First-principles data

| Compound | Symmetry | Case | Functional | Remark | Result |
|---|---|---|---|---|---|
| bare Cu(111) substrate | - | ordered monolayer of the thiol C6H5F9S (R-SH → RS* + ½ H2, R = 1H,1H,2H,2H-perfluorohexyl) | r2SCAN+rVV10 on rev-vdW-DF2 geometries | not checked against measurements; without the metal adatoms that real thiolates bind; a small difference, which magnifies errors | reaction energy per additional molecule as coverage goes from 2.60 to 3.04 nm⁻² (negative if favourable) -3.0 eV; reaction energy per additional molecule as coverage goes from 3.04 to 3.64 nm⁻² (negative if favourable) -1.6 eV |
| substrate-free Hf0.5Zr0.5O2 film 8 cation layers thick, cut parallel to the (112) plane of the tetragonal P42/nmc crystal | - | indices defined for lattice constants 3.6, 3.6, 5.2 Å, hafnium and zirconium occupying alternate planes, double-sided adsorption with 3 NH3 per side in a 37 Å² cell | r2SCAN+rVV10 | not checked against measurements; it may have no barrier to the lower form; only metastable | average bond distance in metal layer 1 counting inward from the surface (mean of top and bottom) 2.118 angstrom; average bond distance in metal layer 2 counting inward from the surface (mean of top and bottom) 2.140 angstrom; average bond distance in metal layer 3 counting inward from the surface (mean of top and bottom) 2.153 angstrom; average bond distance in metal layer 4 counting inward from the surface (mean of top and bottom) 2.143 angstrom |
| dissociative electron attachment to gas-phase C3H6 yielding H⁻ and CH3CCH2 | - | parent molecule: propene | CCSD(T)//ωB97X-D3(BJ) | not checked against measurements | 0 K thermochemical threshold energy 3.85 eV |
| ionizing electron–Mg(NCO)2 collision in the gas phase that yields the Mg(NCO) cation, a neutral NCO fragment and 2 free electrons | - | - | PBE0-D3(BJ)//ωB97X-D3(BJ) | not checked against measurements | 0 K thermochemical threshold energy 12.48 eV |
| pair of neutral Li and Sc atoms in vacuum | - | lowest-energy electronic state found | scalar-relativistic r2SCAN | - | highest occupied molecular orbital energy at a separation of 1.3 Å -3.80 eV; highest occupied molecular orbital energy at a separation of 1.4 Å -3.79 eV; highest occupied molecular orbital energy at a separation of 1.5 Å -3.78 eV; highest occupied molecular orbital energy at a separation of 1.6 Å -3.75 eV; highest occupied molecular orbital energy at a separation of 1.8 Å -3.70 eV; highest occupied molecular orbital energy at a separation of 2 Å -3.66 eV |
| SiO2/Si0.25Ge0.75(001) stack (unstrained substrate) | - | mean line of the regular Ge atoms inside the Si0.25Ge0.75 in a stack | PBEsol on HSE06 geometries | one small model of the interface; the alloy is an ordered stand-in | RMS deviation of per-atom initial-state Ge 2p shifts from their mean 0.05 eV |
| AlClF2* → AlF2* + Cl* on the Al-terminated RuAl(100) surface | - | - | harmonic transition-state theory on optB88-vdW//rev-vdW-DF2 | the same calculation in rev-vdW-DF2 missed its lab check on barriers | log10(k_f/s⁻¹) at 200 °C 4.4; log10(k_f/s⁻¹) at 300 °C 5.9; log10(k_f/s⁻¹) at 400 °C 7.0; log10 of the reverse rate constant in s⁻¹ at 300 °C, per site at unit coverages 9.4; log10 of the reactive sticking coefficient at 300 °C 0.0 |
| disordered RuO2 adlayer on Ru(0001) with surface OH coverage of 3.8 per nm² (model of native RuOx on Ru) | - | HfCl4 adsorbed on a full inhibitor layer of (dimethylamino)trimethylsilane (bound by SiMe3(NMe2) + H* → SiC3H9* + C2H7N; 2.5 per nm²), cell footprint 1.57 nm², gas pressure set to 10 Pa | transition-state theory on rev-vdW-DF2//r2SCAN+rVV10 | not checked against measurements; its electronic state is in doubt; one patch of a glass that a learned potential made; with estimated vibrations | log10 of the fractional coverage of physisorbed or chemisorbed intact molecules in equilibrium with the gas at 250 °C, not counting reactions -10.1 |
| InGaZnO4 quenched into the amorphous state at 270 K ps⁻¹ | - | O atom (bonded to 3 In; 2.77 Å from the defect) at an O vacancy holding one H (charge +1; as H on metal; the missing O was bonded to 2 In, 1 Ga and 1 Zn; nearest metals Ga at 1.8 Å, In at 2.2 Å, In at 2.3 Å, Zn at 2.4 Å and In at 3.6 Å) | DFT (r2SCAN) | such values missed their lab check; a learned potential made the glass; the sign means little, as η is near 1 | ¹⁷O quadrupole coupling C_Q (eQV_zz/h) -4.16 MHz; quadrupolar asymmetry parameter η_Q 0.91 |
| hydroxylated alpha-Al2O3 (0001) surface with 15.3 bridging OH groups per square nanometre | - | reaction O-H* + Ta(NMe2)5 → O-Ta(NMe2)4* + HNMe2 (first ligand exchange), 1.37 nm² surface cell | RPBE//r2SCAN+rVV10 | r2SCAN+rVV10 missed its lab check on barriers; includes a rearrangement after desorption | overall barrier height, largest energy difference between any state and a later, higher one, counting desorption 3.13 eV |
| WSi2 | I4/mmm | Ru migration by the vacancy mechanism, on W's site, paired with a vacancy of W | DFT (r2SCAN) | this method missed its lab check; may not be converged with the cell's size; an upper bound | E_a for diffusion at constant c_v 6.77 eV |
| wurtzite AlN with 16.7% Lu on the cation sublattice | - | uniform switching path through layered-hexagonal, (0001) film, ε_biax = -2%, one quasirandom Al40Lu8N48 cell | DFT (PBEsol) | not checked against measurements | polarization reversal barrier 493.8 meV per formula unit; ΔE(reversed − initial), same dopant site occupancy 3.5 meV per formula unit; P_s = ΔP/2 along the c axis 131.9 μC cm⁻² |